DFT results

| Formula | Space group | Functional | Result |
|---|---|---|---|
| orthorhombic La₃Fe₃Ga | No. 63 | DFT-r2SCAN | formation energy 0.00 eV per atom |
| tetragonal Sr₂La₄As₃N₂ | No. 139 | r²SCAN+rVV10 | reflectance (450 nm) 35 %; reflectance (550 nm) 29 %; reflectance (633 nm) 31 %; reflectance (650 nm) 31 % |
| Ca2WO5 | Pnma | DFT-r2SCAN | hole mass (along b) 1.1 m_e; hole mass (along a) 6.5 m_e; hole mass (along c) 24 m_e |
| orthorhombic CaBePu₂N₄ | No. 63 | DFT-r2SCAN | sizes of spin moments (with spin-orbit coupling, Pu) 3.43 μB; sizes of spin moments (with spin-orbit coupling, N) 0.12 μB; net spin moment (with spin-orbit coupling) 7.72 μB per formula unit |
| BaMnF5 | C2/c | r²SCAN+U | nearest neighbours (Mn–F) 1.83 Å; nearest neighbours (Ba–F) 2.69 Å |
| orthorhombic La₄Bi₂S₉ | No. 62 | r²SCAN+rVV10 | gap slope with pressure -34.3 meV/GPa; calculated gap slope with log volume 2.52 eV; calculated least direct gap slope with log volume 2.52 eV; hydrostatic bulk modulus 73.4 GPa |
| triclinic CuNiSe₂ | No. 2 | DFT-r2SCAN | largest spin moment within a sphere 0.55 μB |
| orthorhombic SrPtIn | No. 62 | DFT-r2SCAN | states at Fermi level with spin-orbit coupling 0.49 per eV per atom |
| tetragonal CeGdO₂Te | No. 107 | DFT-r2SCAN | electrons per atom (filled shells, Ce 5d) 1.4; band centre from the valence band top (filled shells, Ce 5d) -4.88 eV; electrons per atom (filled shells, Ce 4f) 1.2; band centre from the valence band top (filled shells, Ce 4f) -0.53 eV; electrons per atom (filled shells, Gd 5d) 1.4; band centre from the valence band top (filled shells, Gd 5d) -4.87 eV |
| hexagonal Hf₆CuP₂ | No. 189 | DFT-r2SCAN | mean interband ε2 from 800 to 2500 nm 25 |
| Pd2Cu3Au | Cmmm | DFT-r2SCAN | shear modulus 47.2 GPa; Young's modulus 129 GPa; Poisson ratio 0.37; density 12.2 g/cm³; hydrostatic bulk modulus 168 GPa; universal anisotropy index 5.1 |
| cubic TaNbWRu | No. 216 | DFT-r2SCAN | states at Fermi level with spin-orbit coupling 0.30 per eV per atom; cohesive energy with spin-orbit coupling 7.14 eV/atom |